Q: What does HSE06 give for CoNi₂PdSi₄ [Pm] (biaxial ε∥ = -3%, (001) plane)?
A: The DOS within ~0.2 eV of EF is 0.157 states/eV per atom.

Q: What does HSE12s give for AuCu3-type LaSn₃?
A: The DOS within ~0.2 eV of EF is 0.490 states/eV per atom and the average Fermi velocity is 6.786 10⁵ m/s.

Task: estimate the rev-vdW-DF2 result for AuMgY₂ [Fm3̄m] (cell parameters taken from Y₂AuZn).
Answer: DOS within ~0.2 eV of EF 0.867 states/eV per atom and average Fermi velocity 3.299 10⁵ m/s

Q: What does HSE06 give for MoSe₄Ta₂Te₂ [P3m1]?
A: The DOS within ~0.2 eV of EF is 0.539 states/eV per atom.

Q: What does WC give for AgTa [Cmme]?
A: The DOS within ~0.2 eV of EF is 0.714 states/eV per atom and the average Fermi velocity is 4.509 10⁵ m/s.

Task: estimate the PBEsol result for Co₃Pd [P6₃/mmc] (alternating spin-up and spin-down (0001) planes).
Answer: DOS within ~0.2 eV of EF 1.950 states/eV per atom, largest single-site spin moment (m_max) 1.475 μ_B and E − E(FM start) 315.5 meV per Co atom

Task: estimate the WC result for CrMoC2 [P-6m2].
Answer: DOS within ~0.2 eV of EF 0.270 states/eV per atom and average Fermi velocity 4.212 10⁵ m/s

Q: What does r2SCAN give for Co₂Ga₂Ge [P3̄m1] (biaxial ε∥ = -1%, (0001) plane)?
A: The DOS within ~0.2 eV of EF is 0.607 states/eV per atom, the strain energy is 2.864 meV/atom and the ⟨σ∥⟩ (tension positive) is -3.471 GPa.

Q: What does HISS+SOC give for CuSeSn₆Te [P6̄]?
A: The DOS within ~0.2 eV of EF is 0.397 states/eV per atom.

Q: What does r2SCAN give for CCo₂ [Pnnm] (uniaxially strained by -1.5% along [100]) (remark: doubtful: the average over energy may be far from the value at the Fermi level itself, and can even change the other way)?
A: The DOS within ~0.2 eV of EF is 0.858 states/eV per atom.

Task: estimate the LDA result for GeMn₂V [P4/mmm] (biaxial ε∥ = -2.4%, (100) plane).
Answer: DOS within ~0.2 eV of EF 0.892 states/eV per atom, average Fermi velocity 2.340 10⁵ m/s, spin polarisation in the vicinity of the Fermi level -38.28 % and largest single-site spin moment (m_max) 0.484 μ_B

Q: What does HSEsol give for Co₅Zr [F4̄3m]?
A: The DOS within ~0.2 eV of EF is 0.703 states/eV per atom, the spin polarisation in the vicinity of the Fermi level is -39.60 % and the largest single-site spin moment (m_max) is 1.965 μ_B.

Task: estimate the r2SCAN result for OPb₂V₆ [P3̄m1].
Answer: DOS within ~0.2 eV of EF 0.599 states/eV per atom

Task: estimate the PBEsol+SOC result for Zr2CoNiPb2 [P-4m2].
Answer: DOS within ~0.2 eV of EF 1.041 states/eV per atom, largest single-site spin moment (m_max) 0.531 μ_B and largest magnitude of the atomic orbital moment μL 0.038 μ_B

Q: What does TASK give for InLa₂Pb₃Pt₄ [P4̄m2] (cell parameters taken from La₂Pt₄InSn₃) (remark: doubtful)?
A: The DOS within ~0.2 eV of EF is 0.419 states/eV per atom.

Q: What does r2SCAN+rVV10 give for SnSb [R3m]?
A: The DOS within ~0.2 eV of EF is 0.090 states/eV per atom, the polycrystalline shear modulus in the Voigt-Reuss-Hill approximation is 16.28 GPa, the Young's modulus (Voigt–Reuss–Hill average) is 41.14 GPa, the stiffness matrix element C11 is 72.94 GPa, the stiffness matrix element C12 is 24.60 GPa and the stiffness matrix element C13 is 14.60 GPa.